Computed values

monoclinic Sc4CNS2 (P2/m) by HSE06 hybrid DFT => calculated band-gap energy 0.00 eV
trigonal Al3AgNi2 (P3m1), (11-20) slab, 5.6-Å-thick slab by DFT-LDA (remark: doubtful) => density of electronic states g(E) within roughly 0.2 eV on either side of the Fermi level 0.707 states/eV per atom
In5Al3As8 (Pm), neutral As vacancy (site 8 of 8), 32-atom cell by HSE06 hybrid DFT => calculated largest spacing between adjacent energy levels near the Fermi level 0.422 eV, calculated HOMO-LUMO gap 0.000 eV
monoclinic Pd5NiCo2 (P2/m) by mBEEF => magnetization M 0.81 Bohr magnetons per atom
tetragonal CuAgCo2 (I4/mmm), (100) slab, 5.3-Å-thick slab by DFT (PBEsol) => largest local spin magnetic moment μ_spin 1.869 μB
hexagonal BiBaLi (P63/mmc) by vdW-DF-cx => cell volume per atom 32.7 Å³/atom
HfPd2Si2 (I4/mmm), (100) surface, 3.9 Å film by HSE06 hybrid DFT (remark: doubtful: it includes the strain energy of another functional's geometry) => surface energy γ 1.65 J m⁻²
Au2AgIn (I-4m2) by r2SCAN meta-GGA => density of electronic states g(E) within roughly 0.2 eV on either side of the Fermi level 0.278 states/eV per atom, mean carrier speed at the Fermi energy 11.54 10⁵ m/s
rhombohedral Sn4AgCo2 (R-3m) by HISS => density of electronic states g(E) within roughly 0.2 eV on either side of the Fermi level 0.364 states/eV per atom
tetragonal Al7AgLa2 (P4mm), point defect V(La)⁰ (next to 16 Al), supercell size: 40 atoms by r2SCAN meta-GGA => avg. 1NN radial relaxation around the defect (+ outward, − inward) -0.023 Å, displacement d_max of the most displaced host atom 0.065 Å
cubic TaB (tantalum monoboride) (Fm-3m) by MS-PBEl => density of electronic states g(E) within roughly 0.4 eV on either side of the Fermi level 0.197 states/eV per atom
SbTe (P-3m1), Mo substituting for Sb (site 1 of 3), 1 in 18 by r²SCAN+D3(BJ) (remark: doubtful) => substitution energy 0.50 eV
tetragonal Bi2MgBa (P4/nmm), (100) slab, 4.7-Å-thick slab by DFT (PBEsol) => electron affinity 3.02 eV
CaFeNiSi2 (I-4m2) by r2SCAN meta-GGA => density of electronic states g(E) within roughly 0.4 eV on either side of the Fermi level 0.486 states/eV per atom
monoclinic Sn4Ni2Pd (C2/m), (001) slab, 15.2-Å-thick slab by HSE06 hybrid DFT (remark: doubtful: it includes the strain energy of another functional's geometry) => surface energy γ 1.05 J m⁻²
orthorhombic Sn2In3Ca3 (Cmcm), (001) slab, 16.3-Å-thick slab by HSE06 hybrid DFT => density of electronic states g(E) within roughly 0.2 eV on either side of the Fermi level 0.382 states/eV per atom
hexagonal NiCo2Ir (P-6m2), (11-20) slab, 6.5-Å-thick slab by r2SCAN meta-GGA => surface energy γ 2.49 J m⁻²
Y2C electride (R-3m), (10-11) surface, 12.2 Å film by DFT (PBEsol) => surface energy γ 1.27 J m⁻²
cubic Pd2Pt6B (Fm-3m), point defect Cu(Pt), 1 in every 24 substituted by DFT (PBEsol) => density of electronic states g(E) within roughly 0.4 eV on either side of the Fermi level 1.174 states/eV per atom
rhombohedral PdPt2CaSr3 (R3m) by DFT (PBEsol) => cell volume per atom 26.3 Å³/atom
c-boron nitride, point defect Hg(B), 1 in every 27 substituted by PBEsol+D3 (remark: doubtful: the moment doesn't fit the electron count, so bands are partly filled on this k-mesh) => calculated largest spacing between adjacent energy levels near the Fermi level 3.276 eV, calculated HOMO-LUMO gap 0.000 eV [measured: undoped BN (zincblende, F-43m): band gap 6.4 eV (300 K, indirect)]
tetragonal CuLa4Mg (P4/mmm) by HSE06 hybrid DFT => density of electronic states g(E) within roughly 0.4 eV on either side of the Fermi level 0.997 states/eV per atom
trigonal MnBa3Ge2O8 (P-3m1), point defect V(O)⁰ (2-fold site), supercell size: 28 atoms by TASK => total magnetization of the cell 10 μB, largest local spin magnetic moment μ_spin 4.627 μB
monoclinic AlInSe3 (Cc) by HSE06 hybrid DFT => calculated band-gap energy 2.19 eV
hexagonal CoCsF3 (P63/mmc), (11-20) slab, 6.2-Å-thick slab by r²SCAN+rVV10 => magnetization M 0.60 Bohr magnetons per atom
hexagonal Al3Co2W3 (P-62m) by DFT-LDA => density of electronic states g(E) within roughly 0.4 eV on either side of the Fermi level 0.747 states/eV per atom
Rb2ScAgF6 (R-3), Ti substituting for Sc, 1 in 4 by r2SCAN meta-GGA => calculated largest spacing between adjacent energy levels near the Fermi level 2.800 eV, calculated HOMO-LUMO gap 0.930 eV
monoclinic Cu6Sc2Ge (C2/m) by r2SCAN meta-GGA => mean bond length at the Cu site for 9-fold coordination 2.575 Å
monoclinic Ga4Ca3Si2 (C2/m), (001) slab, 16.5-Å-thick slab by r2SCAN meta-GGA => vacuum work function 3.79 eV
monoclinic ZrSiP2 (Pm), point defect Sn(Si), 14.3% Sn doping by HISS => density of electronic states g(E) within roughly 0.4 eV on either side of the Fermi level 0.045 states/eV per atom
tetragonal Sn3AgPd12 (P4/mmm) by r2SCAN meta-GGA => density of electronic states g(E) within roughly 0.4 eV on either side of the Fermi level 0.646 states/eV per atom
MgTa2N4 (Cmcm), neutral Ta vacancy, 42-atom cell by PBEsol0 (remark: doubtful) => calculated largest spacing between adjacent energy levels near the Fermi level 0.597 eV, calculated HOMO-LUMO gap 0.597 eV, total magnetization of the cell 1 μB